Calculated properties

We ran harmonic transition-state theory on r2SCAN+rVV10//rev-vdW-DF2 on the reaction Rh(CH2CHCHCH2)(Cp)* + O* → Rh(cyclo[CCHCHCHCH])(CH2CHCHCH2)* + OH* on Rh(211) (remark: the same calculation in rev-vdW-DF2 missed its lab check on barriers; an adsorbate's ring lies on the surface, and has nearly left its metal; DFT didn't follow the whole path; the slab's lower magnetic state isn't used) and found that its log10 of the backward rate constant in s⁻¹ (300 °C, per site at unit coverages) is -11.0.
When the dissociation of adsorbed SiH<sub>3</sub>OCH<sub>3</sub> into adsorbed CH<sub>3</sub>O and SiH<sub>3</sub> on Si-terminated ZrSi<sub>2</sub>(021) (lattice parameters c < a < b) is calculated with optB88-vdW//rev-vdW-DF2 (remark: not checked against measurements), the reaction energy (each species adsorbed separately) is -1.31 eV.
We ran r²SCAN on bromine-doped CdTe (F-43m) with a dopant concentration of 9.0×10²⁰ atoms/cm³ (6.25% of the tellurium replaced) (periodic impurity array (q = 0), undoped r2SCAN+rVV10 latt. params., w/o SOC) (remark: not checked against measurements) and found that its Fermi level above the conduction band edge (undoped host with as many electrons in rigid bands) is 1.141 eV and its density of states at the Fermi level (undoped host with as many electrons in rigid bands) is 5.1e+21 per eV per cm³.
When near-interfacial V_O defect with one F atom added, a-ZrO<sub>2</sub> on a-Al<sub>2</sub>O<sub>3</sub> (d<sub>int</sub> = 1.8 Å (in a-ZrO<sub>2</sub>, from interface #1)) is calculated with HSE06 (remark: one site in one model; a lower structure may be missing; not checked against measurements), the passivation reaction energy (negative if exothermic) exchanging atoms with F2 molecules (Fermi level at mid-gap of amorphous ZrO2) is -3.57 eV and the passivation reaction energy (negative if exothermic) from HF, releasing 1/2 H2 (Fermi level at mid-gap of amorphous ZrO2) is -0.67 eV.
We ran ωB97M-V/SMD//B3LYP-D4 on the fourth transition state in the aqueous cleavage of the Si-Si bond of SiH2(SiH3)-SiH3 (a cluster model of silicon) by HF2⁻ (6 further explicit waters, etchant at 1 mol/L, associative path; at this point: 2 H transfers) and found that its intrinsic atomic orbital charge on the central Si is 0.93 e and its intrinsic atomic orbital charge on the leaving Si is -0.27 e.
When an extra Sc atom in organosilicate glass (SiCOH) with one methyl group to three Si (charge q = +1, E<sub>F</sub> − E<sub>VBM</sub> = E<sub>g</sub>/2, mean of the per-cell minimum-energy sites) is calculated with r2SCAN+rVV10 on r2SCAN geometries (remark: not checked against measurements; the glass is a bond-switching model), the solution energy (against bulk Sc) is -0.57 eV and the solution energy (against a free Sc atom) is -4.77 eV.
When N<sub>B</sub> in boron nitride (F-43m) (net magnetization 0 μB (q = +2), 1 μB (q = +1)) is calculated with HSE06 (remark: such values missed their lab check), the relaxation energy (charge +2, from the geometry of charge +1) is 1.46 eV, the Huang Rhys factor (charge +2, from the geometry of charge +1) is 16, the effective phonon energy (charge +2, along the +2/+1 configuration coordinate) is 86 meV, the relaxation energy (charge +1, from the geometry of charge +2) is 2.90 eV, the Huang Rhys factor (charge +1, from the geometry of charge +2) is 33 and the effective phonon energy (charge +1, along the +2/+1 configuration coordinate) is 85 meV.
We ran r²SCAN on hydrogen interstitial defect in amorphous In-W-Zn oxide of metal composition In:W:Zn = 3:1:2 (q = -1, d(H–Zn) = 1.66 Å, d(H–In) = 1.90 Å, d<sub>min</sub>(H···O) = 2.80 Å) (remark: a learned potential made the glass; this method's wavenumbers just missed their lab check) and found that its highest harmonic wavenumber of H is 1538 cm-1 and its Bader charge of H is -0.41 e.
We ran HSE06 on a threefold-coordinated Si atom with one dangling bond and three N neighbours, near the interface between Si<sub>3</sub>N<sub>4</sub> and GaN(1-100) (4.5 Å into the amorphous Si3N4 from interface 1, Fermi level at the VBM of GaN, against H2 molecules) (remark: one site in one model; not checked against measurements) and found that its formation energy from the H-passivated site (charge +1) is -1.67 eV, its formation energy from the H-passivated site (charge 0) is 1.56 eV and its formation energy from the H-passivated site (charge -1) is 4.77 eV.
We ran RPBE//r2SCAN+rVV10 on the etch step (*Ge)GeBr3 → *GeBr + GeBr2(g) (GeBr2 leaving; once the site has reacted with 2 Br2) on Ge(100)-(2×1), with one Br on each dimer atom (1.28 nm² cell) (remark: r2SCAN+rVV10 missed its lab check on barriers; a state is metallic, and so sensitive to the k-mesh; includes the strain of a crowded layer; may include the relief of strain in an etched pit; other bonds change too; the group first parts from its back bond; the path was followed in a higher electronic state) and found that its reverse barrier (from an intermediate) is 2.21 eV.
When the Langmuir–Hinshelwood step cyclo[C(CH<sub>3</sub>)CH(O)CHCCH](a) + O(a) → cyclo[C(CH<sub>3</sub>)CCCHCH(O)](a) + OH(a) over Ir(100) is calculated with optB88-vdW//rev-vdW-DF2 (remark: not checked against measurements), the reaction energy (each species adsorbed separately) is -0.09 eV.
When an O atom (bonded to 3 Zn at 1.85 to 1.89 Å) in amorphous Ga-Zn-O with Ga:Zn = 1:2 (quenched, defect-free, sample ID 7) is calculated with LAK on r2SCAN geometries (remark: such values missed their lab check; a learned potential made the glass), the quadrupole coupling C_Q of ¹⁷O is 3.63 MHz.
We ran ωB97M-V/SMD//B3LYP-D4 on the second transition state in the aqueous oxidation of the Si-H bond of Si(SiH3)3-H (a cluster model of silicon) by HO2⁻ (4 further explicit waters, etchant at 1 mol/L, multistep oxidation; at this point: H-O forms, Si-H breaks and O-O breaks) (remark: probably too high, as this functional overestimates saddles with a long O-O bond) and found that its Si-H Wiberg bond order (bond to the leaving group) is 0.59, its intrinsic atomic orbital charge on the central Si is 0.38 e and its intrinsic atomic orbital charge on the leaving H is -0.08 e.
When N<sub>2</sub>O/a-HfO<sub>2</sub> (6.7 F nm⁻²) (molecular adsorption, coverage 0.84 nm⁻²) is calculated with r2SCAN+rVV10 (remark: one small patch, and a learned potential made the glass; the surface is metastable, as it has a lower form), the shortest bond from adsorbate O to surface Hf is 2.43 Å, the largest change in N-O bond length on adsorption is 0.015 Å and the largest change in N-N bond length on adsorption is -0.010 Å.
We ran rev-vdW-DF2 on CH<sub>3</sub>CH(CH<sub>2</sub>)NCHCH(ads) on the mixed Ni–Si termination of NiSi(010) (unit cell edges b < a < c) and found that its shortest bond from adsorbate C to surface Si is 1.85 Å, its shortest bond from adsorbate C to surface Ni is 2.26 Å, its shortest bond from adsorbate N to surface Si is 1.80 Å, its longest C-C bond length within the adsorbate is 1.53 Å and its longest C-N bond length within the adsorbate is 1.49 Å.
We ran DLPNO-CCSD(T)/CBS//B3LYP-D4 plus ωB97M-V/SMD solvation on the reaction HOCl + [SiH<sub>2</sub>(OH)(BH<sub>3</sub>)]⁻ → HCl + [SiH<sub>2</sub>(OH)(OBH<sub>3</sub>)]⁻ in aqueous solution (1 M undissociated species in pure water, implicit solvent only) (remark: checked against only a few measurements; continuum solvation is poor at so high a charge) and found that its Gibbs energy of reaction at 25 °C is -398.6 kJ/mol.